Simulation summary

DLPNO-CCSD(T)/CBS//B3LYP-D4 plus ωB97M-V/SMD solvation gives the oxidation of the silicon model compound Si(SiH$_{3}$)F$_{2}$–H at the Si–H bond with ClO⁻ in water (with 3 extra water molecules treated explicitly, 1 mol L⁻¹ etchant, oxidation via a multistep mechanism) (remark: this method missed its lab check; no saddle was found, so a constrained structure stands in for it) a relative Gibbs energy of TS1 (Si-O formation, 25 °C, separated reactants taken as zero) of 41.5 kJ/mol.
LC-ωPBE-D3(BJ)/SMD//B3LYP-D4 gives the aqueous In(OH)$_{2}$(H$_{2}$O)-PH$_{2}$ + OH⁻ reaction (In–P cleavage, InP cluster model) (with 3 extra water molecules treated explicitly, 1 mol L⁻¹ etchant, via hydrolysis) (remark: this method missed its lab check; includes the metal's uptake of water; the metal may hold too few waters) a relative free energy of transition state 1 from the separated reactants, In–P dissociation, 25 °C of 75.4 kJ/mol and an intermediate Gibbs energy measured from the separated reactants, with the bond broken and no new group other than water on the metal, 25 °C of 60.2 kJ/mol.
ωB97M-V/C-PCM//B3LYP-D4 predicts that acetic acid-induced W–O scission in WO$_{2}$(OH)-OWO$_{2}$OH (a cluster mimicking WO$_{3}$) in aqueous medium (3 extra explicit H2O, [etchant] = 1 M, incoming ligand coordinates to the metal first) (remark: this method missed its lab check; includes the metal's uptake of water; the metal may hold too few waters; forms with a further bridge, which can be much lower, were left out) has a relative Gibbs energy of TS1 (W-O formation, 25 °C, separated reactants taken as zero) of -52.3 kJ/mol, a G(first intermediate) − G(separated reactants) at 25 °C (intermediate with the bond intact and a new non-water group on the metal) of -70.3 kJ/mol, a relative free energy of the second transition structure (H transfer) at 25 °C, with the sum of the isolated reactants set to zero of -57.4 kJ/mol, a free energy of intermediate 2, with the bond unbroken and a new non-aqua ligand on the metal centre, relative to the isolated reactants at 25 °C of -66.8 kJ/mol and a G$_{rel}$ of the 3rd TS (W-O bond-breaking step, T = 25 °C, zero at isolated reactants) of -33.7 kJ/mol.
r2SCAN-D4/SMD//B3LYP-D4 gives the aqueous cleavage of the Sn-O bond of Sn(OH)3-OGa(OH)2(H2O) (a cluster model of an oxide of In, Ga, Zn or Sn, such as IGZO or ITO) by H2O2 (keeping its O-O bond) (3 extra explicit H2O, [etchant] = 1 M, incoming ligand coordinates to the metal first) (remark: this method missed its lab check; includes the metal's uptake of water; the metal may hold too few waters; forms with a further bridge, which can be much lower, were left out) a relative Gibbs energy of TS1 (Sn-O formation, 25 °C, separated reactants taken as zero) of -51.1 kJ/mol, a G(first intermediate) − G(separated reactants) at 25 °C (intermediate with the bond intact and a new non-water group on the metal) of -80.7 kJ/mol and a relative free energy of the second transition structure (H transfer) at 25 °C, with the sum of the isolated reactants set to zero of -76.3 kJ/mol.
PBE0-D3(BJ)/SMD//B3LYP-D4 gives the aqueous oxidation of the Si-Si bond of SiH2(NH2)-SiH3 (a cluster model of silicon-rich nitride) by peracetic acid (3 further explicit waters, etchant at 1 mol/L, multistep oxidation) (remark: this method missed its lab check; no saddle was found, so a constrained structure stands in for it) a relative Gibbs energy of TS1 (Si-O formation, 25 °C, separated reactants taken as zero) of 22.3 kJ/mol.
LC-ωPBE-D3(BJ)/SMD//B3LYP-D4 gives the oxidative attack of H$_{2}$O$_{2}$ on the Ge–Sn bond of the GeF$_{3}$–SnH$_{3}$ cluster model of GeSn in water (with 3 extra water molecules treated explicitly, 1 mol L⁻¹ etchant, oxidation via a multistep mechanism) (remark: this method missed its lab check; no saddle was found, so a constrained structure stands in for it) a relative Gibbs energy of TS1 (Ge-O formation, 25 °C, separated reactants taken as zero) of 37.9 kJ/mol.
ωB97M-V/SMD//B3LYP-D4 predicts that the Ge-Ge bond of the germanium cluster model Ge(GeH$_{3}$)$_{2}$(OH)-GeH$_{3}$ undergoing oxidation by peroxyacetic acid plus HF in aqueous solution (nonconcerted oxidation, 3 additional explicit H₂O, 1 M preformed etchant complex) (remark: this method missed its lab check; no saddle was found, so a constrained structure stands in for it) has a G$_{rel}$ of the Ge–O bond-forming, H-transfer transition state TS1 (25 °C, zero at separated reactants) of 51.0 kJ/mol.
ωB97M-V/C-PCM//B3LYP-D4 gives the breaking of the Si–O bond by aqueous H$_{3}$PO$_{4}$ in a SiF$_{3}$-OSi(NH$_{2}$)$_{3}$ cluster representing silicon oxynitride (plus 3 explicit H2O, etchant conc. 1 M, proceeding associatively) (remark: this method missed its lab check; no saddle was found, so a constrained structure stands in for it) a relative Gibbs energy of TS1 (Si-O formation, 25 °C, separated reactants taken as zero) of 13.1 kJ/mol.